Computed values

DFT-PBEsol predicts that a neutral C vacancy ($\mathrm{V_{C}}$) (site 2 of 2) in Nb$_{5}$TiC$_{6}$ (C2/m) (36-atom cell, μ$_{i}$ = μ$_{i}$(pure element)) (remark: doubtful) has a formation energy of 0.23 eV.

r2SCAN+rVV10 gives Pb on the Cu site ($\mathrm{Pb_{Cu}}$) in Ba$_{3}$Cu$_{2}$Fe$_{2}$O$_{5}$Se$_{2}$ (Fmmm) (1 of 4 replaced) (remark: not the ground state) a substitution energy of 1.64 eV.

GAM predicts that Hf on the Zr site ($\mathrm{Hf_{Zr}}$) in Zr$_{6}$C$_{2}$N (P-31m) (1 of 18 replaced) (remark: doubtful: it includes the strain energy of another functional's geometry) has a substitution energy of -0.07 eV.

N12-SX gives Y$_{2}$Pd$_{2}$Au (100) (P4/mbm) (7.4 Å thick layer) a calculated band gap of 0.00 eV.

DFT-r2SCAN gives W$_{2}$Mo$_{2}$Co (P1) a lattice constant a of 3.133 Å, a lattice constant b of 5.145 Å, a lattice constant c of 5.145 Å, a density of 13.64 g/cm³, a mean distance to the nearest neighbour of 2.658 Å and a mean distance from Co to its 14 nearest neighbours of 2.867 Å.

r2SCAN-L predicts that VO (100) (P4/nmm) (9.8 Å thick layer) has a density of states within about 0.2 eV of the Fermi level of 0.333 states/eV per atom.

DFT-r2SCAN gives a neutral Pd vacancy (site 1 of 3) in Fe4PtPd3 (Cmmm) (32-atom cell) a mean outward shift of the defect site's first shell of neighbours of -0.041 Å and a largest shift of a host atom of 0.057 Å.

DFT-HSE06 predicts that I on the Br site ($\mathrm{I_{Br}}$) (4-fold site) in RbBr$_{2}$Cl (P-1) (1 of 12 replaced) has a calculated widest gap near the Fermi level of 3.179 eV and a calculated gap between filled and empty levels of 3.179 eV.

HISS gives a two-dimensional structure of Zr$_{3}$VTe$_{8}$ (R-3m) (2-layer slab) a density of states within about 0.2 eV of the Fermi level of 0.168 states/eV per atom, a spin polarisation near the Fermi level of 13.52 % and a largest spin moment on one atom of 2.093 μB.

DFT-HSE06 gives a neutral C vacancy ($\mathrm{V_{C}}$) (2-fold site) in PbC$_{4}$O$_{4}$ (I4$_{1}$/amd) (simulation box of 36 atoms) a calculated widest gap near the Fermi level of 2.982 eV, a calculated gap between filled and empty levels of 2.982 eV, a net spin moment of the cell of 2 μB and a largest spin moment on one atom of 0.695 μB.

DFT (LDA) gives LaBiO$_{2}$Se (010) (P2$_{1}$/m) (8.1 Å thick layer) an ionization energy of 4.60 eV.

OFR2 predicts that Sn on the Al site ($\mathrm{Sn_{Al}}$) (next to 6 Al, 3 Hf and 3 Ti) in HfTi$_{4}$Al$_{2}$C$_{3}$ (R3m) (1 of 8 replaced) has a density of states within about 0.4 eV of the Fermi level of 0.327 states/eV per atom.

DFT-PBEsol gives Lu2V2SeO7 (P1) (close pair) a net spin moment of the cell of 2 μB, a largest spin moment on one atom of 0.701 μB and an interaction energy of the pair (negative for attraction) of -0.804 eV.

DFT-r2SCAN predicts that Zn on the Co site ($\mathrm{Zn_{Co}}$) in Mg$_{2}$FeCo$_{3}$ (R-3m) (1 of 12 replaced) (remark: doubtful) has a net spin moment of the cell of 26.23 μB.

HSE06+BSE gives SnC$_{2}$N$_{4}$ (Pn-3m) a median energy of the optical transitions of 5.451 eV.

DFT-r2SCAN gives a neutral Pd vacancy ($\mathrm{V_{Pd}}$) in MnPdO$_{4}$ (P2$_{1}$/c) (36-atom cell, μ$_{i}$ = μ$_{i}$(pure element)) a formation energy of 5.58 eV.